HSE06 on r²SCAN geometries gives an O atom (bonded to 1 In and 2 Ga; 3.89 Å from the defect) at interstitial H (charge +1; as a hydroxyl; nearest metals Ga at 2.5 Å, In at 2.6 Å, In at 2.8 Å, Zn at 2.8 Å and Ga at 2.8 Å) in amorphous InGaZnO4 (remark: such values missed their lab check; a learned potential made the glass) a ¹⁷O quadrupolar coupling constant C_Q of 5.17 MHz.